Calculated properties

amorphous form of Ga2O3, Ga atom (neighbours O at 1.83, 1.85, 1.86 and 1.88 Å; nearest metal Ga at 2.94 Å; 3.86 Å from the defect) at an O vacancy holding two H (charge +1; as one H on metal and a hydroxyl; the missing O was bonded to 3 Ga; nearest metals Ga at 1.9 Å, Ga at 1.9 Å, Ga at 2.5 Å, Ga at 3.3 Å and Ga at 3.5 Å)
functional: HSE06 on r2SCAN geometries
remark: a learned potential made the glass; this form is never the stable one in HSE06
spin-up minus spin-down s-electron count in the atomic PAW sphere: 0.005 electrons
p component of the local spin magnetization in the PAW sphere: 0.005 electrons
on-site d spin population (PAW sphere): 0.001 electrons

amorphous InGaZnO4 of low density (5.53 g/cm³), Ga atom (neighbours O at 1.85, 1.86, 1.93, 2.01 and 2.18 Å; nearest metal Zn at 2.77 Å; 3.26 Å from the defect) at interstitial H (charge 0; as H on metal; nearest metals Zn at 1.8 Å, Zn at 1.8 Å, Zn at 2.8 Å, Ga at 3.1 Å and Ga at 3.1 Å)
functional: LAK on r2SCAN geometries
remark: a learned potential made the glass; the structure isn't a minimum in HSE06; this form is never the stable one in HSE06
spin-up minus spin-down s-electron count in the atomic PAW sphere: -0.003 electrons
p component of the local spin magnetization in the PAW sphere: -0.003 electrons
on-site d spin population (PAW sphere): 0.002 electrons

amorphous oxide of Ga and Zn in the atomic ratio 1:2, O atom (neighbours Zn at 1.89 Å (which has 3 O), Zn at 2.00 Å (4 O), Zn at 2.05 Å (5 O), Zn at 2.08 Å (5 O); 2.73 Å from the defect) at an O vacancy (charge +1; the missing O was bonded to 1 Ga and 3 Zn; nearest metals Zn at 1.6 Å, Zn at 1.9 Å, Zn at 2.2 Å, Ga at 3.2 Å and Zn at 3.2 Å)
functional: HSE06 on r2SCAN geometries
remark: a learned potential made the glass; this form is never the stable one in HSE06
spin-up minus spin-down s-electron count in the atomic PAW sphere: 0.007 electrons
p component of the local spin magnetization in the PAW sphere: 0.067 electrons

amorphous In-Ga-Zn-O (In:Ga:Zn = 2:1:3), O atom (neighbours Zn at 1.99 Å (which has 4 O), In at 2.17 Å (5 O), In at 2.17 Å (6 O), In at 2.22 Å (4 O); 2.69 Å from the defect) at an O vacancy holding one H (charge 0; as H on metal; the missing O was bonded to 3 In and 1 Zn; nearest metals In at 2.0 Å, In at 2.1 Å, Zn at 2.4 Å, Zn at 3.2 Å and Zn at 3.2 Å)
functional: DFT-r2SCAN
remark: a learned potential made the glass; it may ionize in a larger cell; this form is never the stable one in HSE06
spin-up minus spin-down s-electron count in the atomic PAW sphere: 0.010 electrons
p component of the local spin magnetization in the PAW sphere: 0.057 electrons

amorphous oxide of In and Zn in the atomic ratio 1:2, Zn atom (neighbours O at 1.96, 2.00, 2.00 and 2.02 Å; H at 1.76 Å; nearest metal Zn at 2.88 Å; 1.76 Å from the defect) at an O vacancy holding two H (charge +1; as two H on metals; the missing O was bonded to 2 In and 2 Zn; nearest metals Zn at 1.9 Å, In at 2.1 Å, In at 2.3 Å, Zn at 3.0 Å and Zn at 3.4 Å)
functional: LAK on r2SCAN geometries
remark: a learned potential made the glass; this form is never the stable one in HSE06
spin-up minus spin-down s-electron count in the atomic PAW sphere: -0.008 electrons
p component of the local spin magnetization in the PAW sphere: -0.004 electrons
on-site d spin population (PAW sphere): 0.081 electrons

amorphous In-Ga-Zn-O (In:Ga:Zn = 1:4:1), H atom (neighbours Ga at 1.57 Å (which has 3 O), Zn at 1.66 Å (4 O); nearest O at 2.24 and 2.65 Å) at an O vacancy holding one H (charge 0; as H on metal; the missing O was bonded to 1 In, 2 Ga and 1 Zn; nearest metals Ga at 1.8 Å, Zn at 2.1 Å, In at 2.3 Å, Ga at 2.5 Å and Ga at 3.5 Å)
functional: HSE06 on r2SCAN geometries
remark: a learned potential made the glass; it may ionize in a larger cell; this form is never the stable one in HSE06
spin-up minus spin-down s-electron count in the atomic PAW sphere: 0.002 electrons

amorphous oxide of In and Zn in the atomic ratio 5:1, In atom (neighbours O at 2.03, 2.04, 2.15 and 2.17 Å; nearest metal In at 3.07 Å; 2.57 Å from the defect) at an O vacancy (charge +1; the missing O was bonded to 2 In and 1 Zn; nearest metals In at 1.6 Å, Zn at 2.1 Å, In at 2.5 Å, In at 2.6 Å and Zn at 2.7 Å)
functional: HSE06 on r2SCAN geometries
remark: a learned potential made the glass; it may ionize in a larger cell; this form is never the stable one in HSE06
spin-up minus spin-down s-electron count in the atomic PAW sphere: 0.014 electrons
p component of the local spin magnetization in the PAW sphere: 0.009 electrons
on-site d spin population (PAW sphere): 0.005 electrons

amorphous In-Ga-Zn oxide (In:Ga:Zn = 1:3:2), Zn atom (neighbours O at 1.89, 1.90 and 1.94 Å; nearest metal Zn at 2.94 Å; 1.88 Å from the defect) at an O vacancy (charge +1; the missing O was bonded to 1 In, 1 Ga and 2 Zn; nearest metals Ga at 1.6 Å, Zn at 1.9 Å, Zn at 2.3 Å, In at 2.7 Å and Ga at 3.5 Å)
functional: DFT-r2SCAN
remark: a learned potential made the glass; this form is never the stable one in HSE06
spin-up minus spin-down s-electron count in the atomic PAW sphere: 0.005 electrons
p component of the local spin magnetization in the PAW sphere: 0.019 electrons
on-site d spin population (PAW sphere): 0.020 electrons

amorphous oxide of Ga and Zn in the atomic ratio 2:1, Zn atom (neighbours O at 1.93, 1.97 and 1.99 Å; nearest metal Ga at 2.96 Å; 1.99 Å from the defect) at an O vacancy (charge +1; the missing O was bonded to 2 Ga and 1 Zn; nearest metals Ga at 1.9 Å, Zn at 2.0 Å, Ga at 2.2 Å, Ga at 3.2 Å and Ga at 3.5 Å)
functional: HSE06 on r2SCAN geometries
remark: a learned potential made the glass; this form is never the stable one in HSE06
spin-up minus spin-down s-electron count in the atomic PAW sphere: 0.011 electrons
p component of the local spin magnetization in the PAW sphere: 0.018 electrons
on-site d spin population (PAW sphere): 0.011 electrons

amorphous In-Ga-Zn-O (In:Ga:Zn = 1:2:1), Ga atom (neighbours O at 1.88, 1.91, 1.93, 1.99 and 1.99 Å; nearest metal In at 2.71 Å; 4.28 Å from the defect) at an O vacancy (charge +1; the missing O was bonded to 3 Ga; nearest metals Ga at 1.7 Å, Ga at 1.9 Å, Ga at 2.6 Å, Ga at 3.4 Å and Zn at 3.4 Å)
functional: LAK on r2SCAN geometries
remark: a learned potential made the glass; this form is never the stable one in HSE06
spin-up minus spin-down s-electron count in the atomic PAW sphere: 0.001 electrons
p component of the local spin magnetization in the PAW sphere: 0.002 electrons
on-site d spin population (PAW sphere): 0.001 electrons

amorphous oxide of Ga and Zn in the atomic ratio 1:1, Ga atom (neighbours O at 1.83, 1.87, 1.89 and 1.91 Å; nearest metal Ga at 3.08 Å; 4.4 Å from the defect) at an O vacancy holding one H (charge 0; as H on metal; the missing O was bonded to 1 Ga and 3 Zn; nearest metals Zn at 1.7 Å, Zn at 2.0 Å, Ga at 2.2 Å, Zn at 2.7 Å and Ga at 3.3 Å)
functional: HSE06 on r2SCAN geometries
remark: a learned potential made the glass; this form is never the stable one in HSE06
spin-up minus spin-down s-electron count in the atomic PAW sphere: 0.001 electrons
p component of the local spin magnetization in the PAW sphere: 0.001 electrons
on-site d spin population (PAW sphere): 0.000 electrons

amorphous Ga-Zn oxide (Ga:Zn = 5:1), Ga atom (neighbours O at 1.86, 1.92, 1.92, 2.04 and 2.13 Å; nearest metal Ga at 3.01 Å; 4.83 Å from the defect) at an O vacancy holding two H (charge +1; as H2; the missing O was bonded to 3 Ga; nearest metals Ga at 1.7 Å, Ga at 2.6 Å, Ga at 2.8 Å, Ga at 2.9 Å and Ga at 3.4 Å)
functional: HSE06 on r2SCAN geometries
remark: a learned potential made the glass; this form is never the stable one in HSE06
spin-up minus spin-down s-electron count in the atomic PAW sphere: 0.003 electrons
p component of the local spin magnetization in the PAW sphere: 0.002 electrons
on-site d spin population (PAW sphere): 0.001 electrons

amorphous In-Ga-Zn-O (In:Ga:Zn = 2:1:2), Ga atom (neighbours O at 1.88, 1.91 and 1.94 Å; nearest metal In at 2.99 Å; 1.81 Å from the defect) with the most spin in its sphere at an O vacancy holding one H (charge 0; as H on metal; the missing O was bonded to 3 In and 1 Ga; nearest metals Ga at 1.8 Å, In at 2.4 Å, In at 2.5 Å, In at 2.6 Å and Ga at 3.4 Å)
functional: HSE06 on r2SCAN geometries
remark: a learned potential made the glass; it may ionize in a larger cell; this form is never the stable one in HSE06
spin-up minus spin-down s-electron count in the atomic PAW sphere: 0.189 electrons
p component of the local spin magnetization in the PAW sphere: 0.131 electrons
on-site d spin population (PAW sphere): 0.000 electrons

amorphous In-Ga-Zn-O (In:Ga:Zn = 2:3:1), In atom (neighbours O at 2.05, 2.09, 2.17, 2.22 and 2.23 Å; nearest metal Ga at 3.08 Å; 4.29 Å from the defect) at an O vacancy (charge +1; the missing O was bonded to 2 Ga and 1 Zn; nearest metals Ga at 1.8 Å, Ga at 1.8 Å, Zn at 2.7 Å, Ga at 3.5 Å and Zn at 3.5 Å)
functional: DFT-r2SCAN
remark: a learned potential made the glass; this form is never the stable one in HSE06
spin-up minus spin-down s-electron count in the atomic PAW sphere: -0.001 electrons
p component of the local spin magnetization in the PAW sphere: -0.002 electrons
on-site d spin population (PAW sphere): 0.000 electrons

amorphous In-Ga-Zn-O (In:Ga:Zn = 4:1:1), O atom (neighbours In at 2.12 Å (which has 5 O), In at 2.13 Å (5 O), In at 2.23 Å (6 O), In at 2.62 Å (6 O); 3.22 Å from the defect) at an O vacancy (charge +1; the missing O was bonded to 4 In; nearest metals In at 2.2 Å, In at 2.2 Å, In at 2.3 Å, In at 2.7 Å and In at 3.8 Å)
functional: DFT-r2SCAN
remark: a learned potential made the glass; it may ionize in a larger cell; this form is never the stable one in HSE06
spin-up minus spin-down s-electron count in the atomic PAW sphere: 0.006 electrons
p component of the local spin magnetization in the PAW sphere: 0.033 electrons

amorphous oxide of Ga and Zn in the atomic ratio 1:5, O atom (neighbours Zn at 1.92 Å (which has 3 O), Zn at 1.93 Å (3 O), Zn at 1.93 Å (4 O), Zn at 2.28 Å (4 O); 3.29 Å from the defect) at an O vacancy (charge +1; the missing O was bonded to 4 Zn; nearest metals Zn at 1.8 Å, Zn at 2.3 Å, Zn at 2.5 Å, Zn at 2.7 Å and Zn at 3.1 Å)
functional: LAK on r2SCAN geometries
remark: a learned potential made the glass; it may ionize in a larger cell; this form is never the stable one in HSE06
spin-up minus spin-down s-electron count in the atomic PAW sphere: 0.004 electrons
p component of the local spin magnetization in the PAW sphere: 0.034 electrons

amorphous In-Ga oxide (In:Ga = 1:2), Ga atom (neighbours O at 1.88, 1.90, 1.94 and 2.13 Å; nearest metal In at 3.00 Å; 1.93 Å from the defect) at an O vacancy (charge +1; the missing O was bonded to 1 In and 2 Ga; nearest metals Ga at 1.5 Å, Ga at 1.9 Å, In at 2.4 Å, Ga at 3.5 Å and Ga at 3.5 Å)
functional: DFT-r2SCAN
remark: a learned potential made the glass; this form is never the stable one in HSE06
spin-up minus spin-down s-electron count in the atomic PAW sphere: 0.027 electrons
p component of the local spin magnetization in the PAW sphere: 0.042 electrons
on-site d spin population (PAW sphere): 0.012 electrons

amorphous oxide of In and Zn in the atomic ratio 1:1, In atom (neighbours O at 2.11, 2.12, 2.17, 2.19 and 2.30 Å; nearest metal In at 3.17 Å; 7.27 Å from the defect) at an O vacancy holding one H (charge 0; as H on metal; the missing O was bonded to 2 In and 2 Zn; nearest metals In at 2.0 Å, Zn at 2.1 Å, In at 2.2 Å, Zn at 2.3 Å and Zn at 3.0 Å)
functional: HSE06 on r2SCAN geometries
remark: a learned potential made the glass; it may ionize in a larger cell; this form is never the stable one in HSE06
spin-up minus spin-down s-electron count in the atomic PAW sphere: 0.004 electrons
p component of the local spin magnetization in the PAW sphere: 0.002 electrons
on-site d spin population (PAW sphere): 0.000 electrons

amorphous In-Ga-Zn oxide (In:Ga:Zn = 10:1:1), In atom (neighbours O at 2.04, 2.05, 2.09 and 2.24 Å; nearest metal Zn at 2.98 Å; 2.43 Å from the defect) at an O vacancy (charge +1; the missing O was bonded to 4 In; nearest metals In at 2.2 Å, In at 2.3 Å, In at 2.4 Å and In at 2.7 Å)
functional: DFT-r2SCAN
remark: a learned potential made the glass; it may ionize in a larger cell; this form is never the stable one in HSE06
spin-up minus spin-down s-electron count in the atomic PAW sphere: 0.008 electrons
p component of the local spin magnetization in the PAW sphere: -0.001 electrons
on-site d spin population (PAW sphere): 0.000 electrons

amorphous In-Ga-Zn-O (In:Ga:Zn = 3:2:1), In atom (neighbours O at 2.03, 2.07, 2.11 and 2.17 Å; nearest metal Ga at 3.24 Å; 4.17 Å from the defect) at an O vacancy (charge +1; the missing O was bonded to 1 In, 2 Ga and 1 Zn; nearest metals In at 2.0 Å, Ga at 2.0 Å, Zn at 2.5 Å, Ga at 2.5 Å and Ga at 3.5 Å)
functional: HSE06 on r2SCAN geometries
remark: a learned potential made the glass; this form is never the stable one in HSE06
spin-up minus spin-down s-electron count in the atomic PAW sphere: -0.001 electrons
p component of the local spin magnetization in the PAW sphere: -0.002 electrons
on-site d spin population (PAW sphere): 0.000 electrons

amorphous In-Ga-Zn-O (In:Ga:Zn = 3:1:1), O atom (neighbours Zn at 1.85 Å (which has 4 O), Zn at 1.93 Å (4 O), In at 2.12 Å (6 O); 2.59 Å from the defect) at interstitial H (charge 0; as H on metal; nearest metals Zn at 1.7 Å, In at 1.9 Å, In at 3.4 Å, In at 3.5 Å and Zn at 3.6 Å)
functional: HSE06 on r2SCAN geometries
remark: a learned potential made the glass; the structure isn't a minimum in HSE06; this form is never the stable one in HSE06
spin-up minus spin-down s-electron count in the atomic PAW sphere: 0.004 electrons
p component of the local spin magnetization in the PAW sphere: 0.122 electrons

amorphous In-Zn oxide (In:Zn = 2:1), In atom (neighbours O at 2.13, 2.13, 2.17, 2.21, 2.23 and 2.45 Å; nearest metal In at 3.13 Å; 2.57 Å from the defect) at interstitial H (charge 0; as H on metal; nearest metals Zn at 1.8 Å, Zn at 1.9 Å, Zn at 2.4 Å, In at 2.6 Å and In at 2.9 Å)
functional: LAK on r2SCAN geometries
remark: a learned potential made the glass; the structure isn't a minimum in HSE06; this form is never the stable one in HSE06
spin-up minus spin-down s-electron count in the atomic PAW sphere: -0.002 electrons
p component of the local spin magnetization in the PAW sphere: -0.001 electrons
on-site d spin population (PAW sphere): 0.001 electrons

amorphous In-Ga-Zn oxide (In:Ga:Zn = 1:1:2), Zn atom (neighbours O at 1.90, 1.99, 2.02 and 2.31 Å; nearest metal Zn at 2.87 Å; 2.35 Å from the defect) at interstitial H (charge 0; as H on metal; nearest metals Zn at 1.7 Å, In at 2.2 Å, Zn at 2.4 Å, Zn at 2.6 Å and Zn at 3.2 Å)
functional: DFT-r2SCAN
remark: a learned potential made the glass; the structure isn't a minimum in HSE06; this form is never the stable one in HSE06
spin-up minus spin-down s-electron count in the atomic PAW sphere: -0.002 electrons
p component of the local spin magnetization in the PAW sphere: -0.001 electrons
on-site d spin population (PAW sphere): 0.005 electrons

amorphous In-Ga-Zn oxide (In:Ga:Zn = 1:3:6), Ga atom (neighbours O at 1.84, 1.86 and 1.90 Å; nearest metal Zn at 2.68 Å; 3.86 Å from the defect) with the most spin in its sphere at an O vacancy holding one H (charge 0; as H on metal; the missing O was bonded to 1 Ga and 3 Zn; nearest metals Ga at 1.8 Å, Zn at 2.0 Å, Zn at 2.0 Å, Zn at 2.6 Å and In at 3.3 Å)
functional: HSE06 on r2SCAN geometries
remark: a learned potential made the glass; this form is never the stable one in HSE06
spin-up minus spin-down s-electron count in the atomic PAW sphere: 0.117 electrons
p component of the local spin magnetization in the PAW sphere: 0.116 electrons
on-site d spin population (PAW sphere): 0.011 electrons

amorphous In-Ga-Zn-O (In:Ga:Zn = 5:1:6), In atom (neighbours O at 2.06, 2.08, 2.11 and 2.22 Å; H at 2.09 Å; nearest metal Zn at 3.06 Å; 2.09 Å from the defect) at interstitial H (charge 0; as H on metal; nearest metals Zn at 1.8 Å, Zn at 1.8 Å, In at 2.1 Å, Zn at 2.9 Å and In at 3.5 Å)
functional: HSE06 on r2SCAN geometries
remark: a learned potential made the glass; the structure isn't a minimum in HSE06; this form is never the stable one in HSE06
spin-up minus spin-down s-electron count in the atomic PAW sphere: -0.007 electrons
p component of the local spin magnetization in the PAW sphere: -0.003 electrons
on-site d spin population (PAW sphere): 0.012 electrons

amorphous In-Zn oxide (In:Zn = 1:3), O atom (neighbours Zn at 1.93 Å (which has 3 O), Zn at 2.02 Å (4 O), Zn at 2.05 Å (4 O), In at 2.09 Å (5 O); 2.41 Å from the defect) at interstitial H (charge 0; as H on metal; nearest metals Zn at 1.7 Å, Zn at 1.8 Å, Zn at 2.5 Å, Zn at 2.8 Å and Zn at 2.8 Å)
functional: DFT-r2SCAN
remark: a learned potential made the glass; the structure isn't a minimum in HSE06; this form is never the stable one in HSE06
spin-up minus spin-down s-electron count in the atomic PAW sphere: 0.002 electrons
p component of the local spin magnetization in the PAW sphere: 0.066 electrons

amorphous oxide of In and Ga in the atomic ratio 1:5, Ga atom (neighbours O at 1.81, 1.86, 1.87 and 1.89 Å; nearest metal In at 2.92 Å; 3.98 Å from the defect) at an O vacancy (charge +1; the missing O was bonded to 1 In and 2 Ga; nearest metals Ga at 1.9 Å, In at 2.2 Å, Ga at 2.4 Å, Ga at 3.4 Å and Ga at 3.7 Å)
functional: DFT-r2SCAN
remark: a learned potential made the glass; this form is never the stable one in HSE06
spin-up minus spin-down s-electron count in the atomic PAW sphere: 0.004 electrons
p component of the local spin magnetization in the PAW sphere: 0.002 electrons
on-site d spin population (PAW sphere): 0.001 electrons

amorphous In-Ga-Zn oxide (In:Ga:Zn = 4:2:3), O atom (neighbours In at 2.19 Å (which has 4 O), In at 2.21 Å (5 O), In at 2.26 Å (6 O), In at 2.35 Å (4 O); 2.92 Å from the defect) at an O vacancy (charge +1; the missing O was bonded to 1 In, 1 Ga and 1 Zn; nearest metals In at 1.5 Å, Zn at 2.1 Å, Zn at 2.8 Å, Ga at 3.2 Å and Ga at 3.4 Å)
functional: LAK on r2SCAN geometries
remark: a learned potential made the glass; this form is never the stable one in HSE06
spin-up minus spin-down s-electron count in the atomic PAW sphere: 0.008 electrons
p component of the local spin magnetization in the PAW sphere: 0.056 electrons

amorphous In-Ga-Zn-O (In:Ga:Zn = 2:1:1), O atom (neighbours Ga at 1.85 Å (which has 3 O), Ga at 1.87 Å (4 O), In at 2.45 Å (5 O); 2.32 Å from the defect) at an O vacancy holding one H (charge 0; as H on metal; the missing O was bonded to 3 In and 1 Ga; nearest metals In at 1.8 Å, In at 2.4 Å, Ga at 2.5 Å, In at 3.5 Å and In at 3.6 Å)
functional: LAK on r2SCAN geometries
remark: a learned potential made the glass; this form is never the stable one in HSE06
spin-up minus spin-down s-electron count in the atomic PAW sphere: 0.004 electrons
p component of the local spin magnetization in the PAW sphere: 0.077 electrons

amorphous In-Ga oxide (In:Ga = 3:1), In atom (neighbours O at 2.04, 2.06, 2.12, 2.19 and 2.32 Å; nearest metal In at 3.26 Å; 6.12 Å from the defect) at an O vacancy holding one H (charge 0; as H on metal; the missing O was bonded to 2 In and 2 Ga; nearest metals Ga at 2.0 Å, In at 2.3 Å, Ga at 2.4 Å, In at 2.4 Å and Ga at 3.4 Å)
functional: DFT-r2SCAN
remark: a learned potential made the glass; it may ionize in a larger cell; this form is never the stable one in HSE06
spin-up minus spin-down s-electron count in the atomic PAW sphere: 0.004 electrons
p component of the local spin magnetization in the PAW sphere: 0.002 electrons
on-site d spin population (PAW sphere): 0.001 electrons